formula  space group  case  functional  result
ilmenite cadmium titanate  R3̄, No. 148  -  r²SCAN  high-frequency dielectric constant ε∞ (r2SCAN) 5.18
YZr2N3  C2/m  -  r²SCAN  B0 230 GPa
yttrium nickel rhodium boride Y₂NiRh₄B₄  Fmmm, No. 69  -  r²SCAN  D_calc 8.05 g cm⁻³; ΔE vs. competing phases 25 meV per atom; atomization energy per atom 6.12 eV/atom; DOS at the Fermi level 0.37 per eV per atom
AgCuCdSiTe₄  I4̄, No. 82  Rh_Si center  r²SCAN+rVV10, against HSE06's band edges  position of the defect's donor level below E_CBM 0.60 eV; acceptor ionisation energy (EA − EV) 0.88 eV; trap depth of the deepest defect level, relative to the nearest band edge 0.56 eV
SrAu2Se2  I41/amd  (103) surface, against: water  r²SCAN  ionization potential (semilocal DFT) 5.12 eV; electron affinity (semilocal DFT) 3.28 eV
Li2Mg6Al  C2/m  (010) surface  r²SCAN  specific surface energy 0.68 J/m^2
Ti₃GeO₈  P2/m, No. 10  -  DD-r²SCANH with spin-orbit coupling  lowest direct band-to-band transition energy minus band gap in DD-r2SCANH 0.00 eV
Sr-Ir compound Sr₁₃Ir₂  P1̄, No. 2  (011̄) face  r²SCAN  E_vac − EF 2.56 eV